compound & symmetry & system & method & RPBE adsorption energy of O [eV] \\
\hline
monoclinic Co5 Mn1 Pt4 (001) & C2, #5 & slab: large & RPBE & 0.75 \\